DFT results

crystal  case  functional  remark  result
amorphous InGaZnO4  In atom (bonded to 6 O; 3.56 Å from the defect) at interstitial H (charge -1; as H on metal; nearest metals Zn at 1.7 Å, In at 1.9 Å, Zn at 2.4 Å, In at 3.1 Å and Ga at 3.5 Å)  HSE06 on r2SCAN geometries  such values missed their lab check, which had only other elements; a learned potential made the glass; usually not the lowest form at this charge; the sign means little, as η is near 1  ¹¹⁵In nuclear quadrupole coupling constant (C_Q) -160 MHz
amorphous In-Ga-O with In:Ga = 3:1  In atom (bonded to 5 O; 3.77 Å from the defect) at an O vacancy (charge 0; the missing O was bonded to 3 In; nearest metals In at 1.7 Å, In at 2.0 Å, In at 2.1 Å, In at 3.7 Å and In at 3.7 Å)  HSE06 on r2SCAN geometries  such values missed their lab check, which had only other elements; a learned potential made the glass; the structure isn't a minimum in HSE06; it may ionize in a larger cell  ¹¹⁵In nuclear quadrupole coupling constant (C_Q) 149 MHz
amorphous phase of In-Ga-Zn-O with 2:1:1 cation stoichiometry  In atom (bonded to 5 O; 3.57 Å from the defect) at an O vacancy (charge 0; the missing O was bonded to 3 In and 1 Ga; nearest metals In at 1.8 Å, Ga at 1.9 Å, In at 2.6 Å, In at 3.4 Å and In at 3.6 Å)  r2SCAN meta-GGA  such values missed their lab check, which had only other elements; a learned potential made the glass; the sign means little, as η is near 1  ¹¹⁵In nuclear quadrupole coupling constant (C_Q) -178 MHz; EFG tensor asymmetry 0.96
amorphous In-Zn-O with In:Zn = 5:1  In atom (bonded to 3 O and 1 H; to 5 O without the defect; 1.79 Å from the defect) at an O vacancy holding one H (charge +1; as H on metal; the missing O was bonded to 1 In and 2 Zn; nearest metals In at 1.8 Å, Zn at 2.1 Å, Zn at 2.7 Å, In at 3.6 Å and In at 3.6 Å)  LAK on r2SCAN geometries  such values missed their lab check, which had only other elements; a learned potential made the glass  ¹¹⁵In nuclear quadrupole coupling constant (C_Q) 217 MHz
amorphous In-Ga-Zn oxide (In:Ga:Zn = 10:1:1)  In atom (bonded to 6 O at 2.15 to 2.27 Å), defect-free, quenched sample 1  r2SCAN meta-GGA  such values missed their lab check, which had only other elements; a learned potential made the glass  ¹¹⁵In nuclear quadrupole coupling constant (C_Q) 99 MHz; EFG tensor asymmetry 0.39
amorphous phase of In-Ga-Zn-O with 4:1:1 cation stoichiometry  In atom (bonded to 5 O at 2.08 to 2.25 Å), quenched sample no. 1, free of defects  HSE06 on r2SCAN geometries  such values missed their lab check, which had only other elements; a learned potential made the glass; the sign means little, as η is near 1  ¹¹⁵In nuclear quadrupole coupling constant (C_Q) -92 MHz
amorphous phase of In-Ga-Zn-O with 2:2:1 cation stoichiometry  In atom (bonded to 5 O; 2.77 Å from the defect) at interstitial H (charge -1; as a hydroxyl; nearest metals In at 2.6 Å, In at 2.8 Å, In at 2.9 Å, Ga at 3.0 Å and In at 3.1 Å)  r2SCAN meta-GGA  such values missed their lab check, which had only other elements; a learned potential made the glass; the structure isn't a minimum in HSE06; metals trap two of the electrons, and in HSE06 such forms are almost never as stable as charge +1; includes a lasting rearrangement of the glass  ¹¹⁵In nuclear quadrupole coupling constant (C_Q) -337 MHz; EFG tensor asymmetry 0.20
In2O3 with an amorphous structure  In atom (bonded to 5 O at 2.08 to 2.24 Å) (the lower in coupling of 2 such), quenched sample no. 3, free of defects  LAK on r2SCAN geometries  such values missed their lab check, which had only other elements; a learned potential made the glass  ¹¹⁵In nuclear quadrupole coupling constant (C_Q) 95 MHz
amorphous In-Zn-O with In:Zn = 1:3  In atom (bonded to 5 O; 2.90 Å from the defect) at interstitial H (charge +1; as a hydroxyl; nearest metals Zn at 2.4 Å, Zn at 2.5 Å, Zn at 2.5 Å, Zn at 2.5 Å and In at 2.6 Å)  HSE06 on r2SCAN geometries  such values missed their lab check, which had only other elements; a learned potential made the glass; the sign means little, as η is near 1  ¹¹⁵In nuclear quadrupole coupling constant (C_Q) -221 MHz
amorphous phase of In-Ga-Zn-O with 3:1:2 cation stoichiometry  In atom (bonded to 6 O; to 5 O without the defect; 3.74 Å from the defect) at an O vacancy (charge 0; the missing O was bonded to 3 In and 1 Zn; nearest metals Zn at 1.6 Å, In at 1.9 Å, In at 2.5 Å, In at 2.9 Å and In at 3.1 Å)  HSE06 on r2SCAN geometries  such values missed their lab check, which had only other elements; a learned potential made the glass; it may ionize in a larger cell  ¹¹⁵In nuclear quadrupole coupling constant (C_Q) -337 MHz